First-principles data

- ZB gallium monoarsenide(110) slab, 6.0 Å slab: hybrid DFT (HSE06) E$_{vac}$ − E$_{CBM}$ 4.59 eV [observed: electron affinity = 4.07 eV (single crystal, (110) face, photoelectric threshold minus gap)]
- AlGa$_2$N$_3$ in I-4m2: DFT (PBEsol) cell volume per atom 11.1 Å³ per atom
- TaAsP in Cm: DFT (PBEsol) average distance between Ta and its 11 nearest neighbours 2.790 Å
- KTlCr2F6 in Fm-3m, Cd substituting for Tl, 1 in 4: RPBE total magnetic moment per cell 31 μ_B, maximum site-projected spin moment 3.673 μ_B